{"formula": "rhombohedral NaBa3TaO6", "sg": "R-3c", "xc": "r2SCAN meta-GGA", "crystallographic density D_x [g cm⁻³]": 6.47, "energy relative to competing phases [meV per atom]": -69, "cohesive energy (E_coh) [eV per atom]": 5.91}
{"formula": "rhombohedral SrB2S4", "sg": "R-3", "xc": "r2SCAN meta-GGA", "crystallographic density D_x [g cm⁻³]": 2.49, "energy relative to competing phases [meV per atom]": 13, "cohesive energy (E_coh) [eV per atom]": 4.80}
{"formula": "BaIrSi", "sg": "P4/nmm", "xc": "r2SCAN meta-GGA", "crystallographic density D_x [g cm⁻³]": 7.00, "energy relative to competing phases [meV per atom]": -33, "cohesive energy (E_coh) [eV per atom]": 5.45, "D(E_F) [per eV per atom]": 0.45}
{"formula": "hexagonal GeSi2N4", "sg": "P6_3/m", "xc": "r2SCAN meta-GGA", "crystallographic density D_x [g cm⁻³]": 3.98, "energy relative to competing phases [meV per atom]": 24, "cohesive energy (E_coh) [eV per atom]": 5.51}